Simulation summary

With r2SCAN, we obtain for hcp Ru(10-10) with an ordered adlayer of one O atom per primitive surface cell (cut with its top layer 0.78 Å above the next, primitive surface cell) (remark: not checked against measurements; the layer's order was imposed; the layer has no moiré or disorder to scatter from) an interband reflection probability of electrons of 0.50.

Calculations on the reaction N-H* + HfCp(OMe)3 → N-Hf(C5H5)(OMe)2* + MeOH (HfCp(OMe)3 = (cyclopentadienyl)trimethoxohafnium) on non-crystalline Si3N4 with 4.3 surface NH2 and 4.3 surface NH per square nanometer (lateral cell area: 1.16 nm²) with optB88-vdW//r2SCAN+rVV10 (remark: r2SCAN+rVV10 missed its lab check on barriers; its edge-sharing tetrahedra may be unusually reactive; one patch of a glass that a learned potential made; the slab has a lower form) yield an activation barrier relative to the adsorbed state of 0.69 eV and a ΔE‡ relative to the separated reactants of -0.62 eV.

Calculations on Mn(MeCp)(CO)3 adsorbed on α-cristobalite SiO2(101) with 4.9 single silanols per nm² (0.61 intact molecules per nm²) with r2SCAN+rVV10 (remark: this method missed its lab check) yield an Ead (negative values indicate attraction to the surface) of -0.75 eV.

With r2SCAN+rVV10, we obtain for layered hexagonal (held flat) GaN (clamped to the wurtzite phase's (0001) plane at 0% biaxial strain) (remark: not checked against measurements) a relative energy (wurtzite film = 0) of 586.3 meV per formula unit.

With r2SCAN on HSE06 geometries, we obtain for a vacancy of O in monoclinic ZrO2 (P21/c) (charge -1, spin 1/2, on the O site with 4 Zr at a mean 2.21 Å, about C1 symmetry, nucleus: Zr with 6 O at 2.10 to 2.29 Å, with the most spin) (remark: not checked against measurements) a ⁹¹Zr quadrupole coupling constant CQ of -29.1 MHz.

With r2SCAN, we obtain for an O atom (bonded to 3 In and 1 Zn at 1.89 to 2.29 Å) in InGaZnO4 quenched into the amorphous state at 3 K ps⁻¹ (pristine, quenched model 7) (remark: such values missed their lab check; a learned potential made the glass) a NQCC C_Q for ¹⁷O of 1.19 MHz and an EFG tensor asymmetry of 0.33.

Calculations on a Zn atom (bonded to 5 O at 1.94 to 2.23 Å) in Ga-Zn-O in the amorphous phase (Ga:Zn at. ratio 2:1) (pristine, quenched model 1) with HSE06 on r2SCAN geometries (remark: such values missed their lab check; a learned potential made the glass) yield a nuclear quadrupole coupling constant C_Q of ⁶⁷Zn of -17.0 MHz.

Calculations on the etch step *OH + *OH → *O + H2O(g) (H2O forming from OH and a neighbouring OH; once the site has reacted with 2 HBr) on bare monoclinic HfO2(001) (1.06 nm² cell) with HSE06-D3(BJ)//r2SCAN+rVV10 (remark: not checked against measurements; the initial surface may have a lower form; the product is barely a minimum; the surface is metastable, as it has a lower form) yield an ETS − E_products(ads) of 0.01 eV.

Calculations on an ordered alloy with In on 1 of 16 Si sites in Si (Fd-3m) (neutral Si15In cell of symmetry F-43m, in shear on (111) along [11-2], other stresses relaxed) with r2SCAN yield a strain normal to the shear plane at 21% shear strain of -0.3 %, a strain normal to the shear plane at 24.5% shear strain of -0.4 %, a strain normal to the shear plane at 28% shear strain of -0.6 %, a strain normal to the shear plane at 31.5% shear strain of -0.9 %, a strain normal to the shear plane at 35% shear strain of -1.3 % and a strain normal to the shear plane at 38.5% shear strain of -1.6 %.

With rev-vdW-DF2, we obtain for the reaction BC* → B* + C* on Mo(110) (remark: this method missed its lab check) an Ea from the adsorbed reactant of 1.26 eV.

Calculations on N2H4* dissociation to NH2NH* + H* on NH/Ir(111) with 7.8 NH species/nm² (simulation cell of 1.03 nm² in the surface plane) with optB88-vdW//rev-vdW-DF2 (remark: not checked against measurements; the layer rearranges into a higher form than its reference, and a lower one may exist) yield an energy change of the surface reaction, each species adsorbed on its own of 0.03 eV.

Calculations on sodium interstitial in amorphous TiO2 (charge state +1, averaged over cells) with r2SCAN+rVV10 on r2SCAN geometries (remark: not checked against measurements; a learned potential made the glass) yield a barrier to diffuse 10 Å from its lowest-energy site of 2.52 eV.

With HSE06 on r2SCAN geometries, we obtain for an O atom (bonded to 1 In and 2 Ga; 3.01 Å from the defect) at an O vacancy (charge 0; the missing O was bonded to 1 In and 2 Ga; nearest metals Ga at 1.3 Å, Ga at 1.7 Å, In at 2.5 Å, Ga at 3.1 Å and Ga at 3.4 Å) in amorphous In-Ga-Zn oxide (In:Ga:Zn = 1:4:1) (remark: such values missed their lab check; a learned potential made the glass) a NQCC C_Q for ¹⁷O of 4.88 MHz.

With r2SCAN-D4//ωB97X-D3(BJ), we obtain for gaseous FeCl2(CO)3 (name: tricarbonyldichloroiron) (remark: a ground state's spin is unsure) an electronic energy difference (triplet minus quintet) of -0.37 eV and an Eel(S = 0) − Eel(S = 2) of -0.57 eV.

With binary-encounter-Bethe (BEB) theory on Hartree-Fock orbitals with an ωB97M-V threshold, we obtain for gaseous TiCpF3 (name: (cyclopentadienyl)trifluorotitanium) (remark: not checked against measurements; Hartree-Fock's electronic state may differ from DFT's) a Maxwellian EII rate coefficient at kT_e = 2 eV of 2.4e-16 m³/s, a Maxwellian EII rate coefficient at kT_e = 3 eV of 1.9e-15 m³/s, a Maxwellian EII rate coefficient at kT_e = 5 eV of 1.3e-14 m³/s and a Maxwellian EII rate coefficient at kT_e = 10 eV of 8.1e-14 m³/s.

With r2SCAN, we obtain for NiSi (Pnma) (MnP structure with b < a < c, strained uniaxially along the (100) normal, no lateral cell relaxation) a volume strain εV in tension at ε = 18% of 18.0 %, a volume strain εV in tension at ε = 21% of 21.0 %, a volume strain εV in tension at ε = 24% of 24.0 % and a volume strain εV in tension at ε = 27% of 27.0 %.

With transition-state theory on RPBE//r2SCAN+rVV10, we obtain for the reaction GeH4(g) → GeH3* + H* (dissociative adsorption; GeH3 goes to the Ge atom and H to the Si atom) at two neighbouring rebonded atoms at a step's foot (bare Si and bare Ge) on otherwise H-covered Si(001)-2×1 with rebonded SB steps (4.73 nm² cell) (remark: r2SCAN+rVV10 missed its lab check on barriers) a log10 of the rate in s⁻¹ per unoccupied site for gas-phase reactant at 1 Torr crossing the barrier at 400 °C of 2.7, a log10 of the rate in s⁻¹ per unoccupied site for gas-phase reactant at 1 Torr crossing the barrier at 600 °C of 2.7, a log10 of the rate in s⁻¹ per unoccupied site for gas-phase reactant at 1 Torr crossing the barrier at 800 °C of 2.8 and a log10 of the rate in s⁻¹ per unoccupied site for gas-phase reactant at 1 Torr crossing the barrier at 1000 °C of 2.9.

Calculations on the band of the bend of OH bonded to two Al and Mo (the 2nd highest in wavenumber of 4 such; one mode per cell) at the reacting site after the step O-H* + MoOCl4 → O-MoOCl3* + HCl on hydroxyl-terminated α-Al2O3(0001) (15.3 μ-OH/nm²) (lateral cell size 1.4 nm²) with PBEsol (remark: such values missed their lab check in r2SCAN+rVV10; the product may have lower forms) yield a harmonic wavenumber of 1040 cm-1.

With HSE06, we obtain for t-Hf0.5Zr0.5O2:La (P42/nmc) with 6.25% La on the cation sublattice and 1.56% charge-compensating V_O on the O sublattice (zero stress, one Hf15Zr15La2O63 special quasirandom structure (SQS)) (remark: not checked against measurements; the tetragonal cell is distorted, and is tetragonal only on average) a mean high-frequency relative permittivity of 4.53.

Calculations on (001)-oriented polar orthorhombic Hf0.5Zr0.5O2 (space group Pca2_1) between short-circuited (110)-oriented tungsten electrodes (8 cation planes thick, ordered alloy, bcc W strained to fit the film, abrupt single-domain model, polarization counted from cubic fluorite, with La in place of all the outermost cations and 1/2 O removed for each outermost cation at its top interface) with PBEsol on r2SCAN+rVV10 geometries (remark: not checked against measurements) yield a polarisation-induced change in mean electron barrier Δφn (both interfaces, up state minus down state) of -0.51 eV and an energy per unit area for upward polarization relative to downward of -0.28 J/m².

With B2GP-PLYP-D3(BJ)//ωB97X-D3(BJ), we obtain for the polar dissociation of an isolated GeHFCl2 molecule to GeFCl2⁺ and H⁻ by electron impact (remark: not checked against measurements) a thermochemical reaction threshold ΔE(0 K) of 11.70 eV.

Calculations on TiCl4 adsorbed on GaAs(100)-(2×2), ending in As dimers with one H each (coverage 0.78 per nm², intact) with r2SCAN+rVV10 yield a deformation energy of the substrate of 0.19 eV, an E_def(adsorbate) of 1.01 eV, an adsorbate-slab interaction energy, excluding deformation energies of -1.93 eV, a nonlocal correlation contribution to the adsorption energy (dispersion) of -0.45 eV, a zero-point vibrational energy difference upon adsorption of 0.01 eV and a highest harmonic wavenumber of the adsorbate of 469 cm-1.

With HISS, we obtain for O vacancy in amorphous Ga–Zn–O with a cation ratio Ga:Zn of 5:1 (structure 6, 174 atoms per cell) (remark: a learned potential made the glass; not checked against measurements) a +2/0 transition level depth below the conduction band edge, from the global-minimum site of each charge state of 0.79 eV.

With LAK with a full core hole on r2SCAN geometries, we obtain for an O atom (of a hydroxyl; neighbours Zn at 2.02 Å (which has 4 O), Ga at 2.14 Å (6 O), In at 2.28 Å (5 O); H at 0.972 Å; 0.97 Å from the defect) at interstitial H (charge +1; as a hydroxyl; nearest metals Zn at 2.4 Å, Zn at 2.5 Å, Ga at 2.6 Å, Zn at 2.7 Å and In at 2.7 Å) in a-InGaZnO (In:Ga:Zn = 1:3:2) (remark: such values missed their lab check; a learned potential made the glass) an O K-edge absorption onset shift relative to the same atom without the defect of 1.25 eV and an E_centroid(with defect) − E_centroid(without defect) for the same atom's O K-edge absorption of 0.90 eV.